## hydrolysis of SiF3–N(CH3)SiH3 (a cluster mimicking SiCN) at the Si–N bond promoted by H3PO4(aq), with 3 extra explicit water molecules and 1 M etchant, via an associative route
ωB97M-V/SMD//B3LYP-D4 results
remark: this method missed its lab check
G(INT3, adduct) − G(separated reactants) at 25 °C: -43.9 kJ mol⁻¹
free-energy change at 25 °C on going from the separated reactants to the fourth transition state (in which Si–O breaks and H is transferred): 4.4 kJ mol⁻¹
Gibbs free energy change from the separated reactants to the fourth intermediate (an adduct) at 25 °C: -17.6 kJ mol⁻¹
ΔG of the product complex vs. separated reactants (25 °C): -35.7 kJ mol⁻¹

## the aqueous cleavage of the Si-N bond of SiF3-NHSiH3 (a cluster model of silicon nitride) by acid hydrolysis with H3O⁺, 6 further explicit waters, etchant at 1 mol/L, associative path
PBE0-D3(BJ)/SMD//B3LYP-D4 results
remark: this method missed its lab check
G(INT3, adduct) − G(separated reactants) at 25 °C: -5.4 kJ mol⁻¹
ΔG of the product complex vs. separated reactants (25 °C): -33.9 kJ mol⁻¹

## hydrolytic Si–N scission by the acid H3O⁺(aq) in a Si(NH2)2(OH)-NHSiH3 cluster representing silicon nitride, associative path, 1 extra explicit water, 1 M etchant
DLPNO-CCSD(T)/CBS//B3LYP-D4 plus ωB97M-V/SMD solvation results
remark: this method missed its lab check; with so few waters the separated reactants lie too high, so the etchant seems too reactive
G(INT3, adduct) − G(separated reactants) at 25 °C: -77.5 kJ mol⁻¹
ΔG(isolated reactants → Si–N cleavage TS4) at 25 °C: -54.0 kJ mol⁻¹
ΔG of the product complex vs. separated reactants (25 °C): -133.8 kJ mol⁻¹

## wet-etch step in which aqueous HF2⁻ and NH4⁺ together break the Ti-O bond of the TiO2 model Ti(OH)3-OTi(OH)3, 3 additional explicit water molecules, 1 M preassociated etchant, incoming ligand binds to the metal first
LC-ωPBE-D3(BJ)/SMD//B3LYP-D4 results
remark: this method missed its lab check; includes the metal's uptake of water; the metal may hold too few waters; forms with a further bridge, which can be much lower, were left out
G(INT3) − G(separated reactants) at 25 °C with the bond intact and a new non-water group bound to the metal: -43.0 kJ mol⁻¹
ΔG(isolated reactants → Ti–O cleavage TS4) at 25 °C: -12.6 kJ mol⁻¹
ΔG of the product complex vs. separated reactants (25 °C): -26.1 kJ mol⁻¹

## NH2O⁻-induced splitting of the Si–N bond of the water-solvated silicon nitride cluster Si(NHSiH3)3-NH2, with 3 extra explicit water molecules and 1 M etchant, via an associative route
ωB97M-V/C-PCM//B3LYP-D4 results
remark: this method missed its lab check
G(INT3, adduct) − G(separated reactants) at 25 °C: 24.6 kJ mol⁻¹
ΔG(isolated reactants → Si–N cleavage TS4) at 25 °C: 22.2 kJ mol⁻¹